Calculated properties

r2SCAN meta-GGA gives orthorhombic LiGaSe2 (at a temperature of 300 K) a median free path (heat carriers) of 130 nm, a median speed (heat carriers) of 1.9 km/s and a median lifetime (heat carriers) of 66 ps.